Computed values

Compound & Symmetry & Case & Method & Remark & Result \\
\hline
gas-phase reaction SiCl3OCH(CH2N(CH3)2)(CH3) → CH3N(CH3)CH2C(CH3)O + SiHCl3 & - & - & ωB97M-V//PBE0-D3(BJ) & this method missed its lab check on main-group barriers & one-step enthalpy of activation, 298 K 248.7 kJ mol⁻¹ \\
tetragonal CuAl$_2$ & I4/mcm, tetragonal & Sn replacing Cu & r2SCAN & - & Sn magnetic moment 0.0 μ_B; relaxation volume 20.0 Å^3; shortest Sn-Cu interatomic distance 2.47 angstrom; shortest Sn-Al interatomic distance 2.79 angstrom \\